When CaPd2Sn2 (C2/m) is calculated with DFT (r2SCAN), the enthalpy of formation is -0.7 eV/atom.
When TiFeRh2 (P4/mmm) is calculated with DFT (r2SCAN), the enthalpy of formation is -0.6 eV/atom.